Computed values

PET-OMat-S (machine-learned potential) predicts that hexagonal SiC (space group P6_3/mmc) has a ΔE (vs. R3m phase) of 787.8 meV/atom.